Simulation summary

interstitial H near the interface of SiO2 on Si0.5Ge0.5(001) strained to Si, 5.4 Å into the amorphous SiO2 from interface 1, bonded to 1 O at charge +1, bonded to 1 Si at charge -1
functional: HISS
remark: one site in one model; shallow levels aren't counted; its depth differs with its charge
lowest-energy charge state with the Fermi level at the Si0.5Ge0.5 valence band edge: 1 e
stable defect charge state at EF = EC of Si0.5Ge0.5: -1 e

V_Si near the interface of HfO2 over SiO2 on Si0.5Ge0.5(001) biaxially strained to Si, 7.4 Å into the Si0.5Ge0.5 from interface 1, the upper (001) face of Si0.5Ge0.5 against SiO2, at a site bonded to 4 Si
functional: HSE06
remark: one site in one model; shallow levels aren't counted; the defect moves or rebonds away from this site; its rebonding leaves an atom further out short of a bond
lowest-energy charge state with the Fermi level at the Si0.5Ge0.5 valence band edge: 1 e
stable defect charge state at EF = EC of Si0.5Ge0.5: -2 e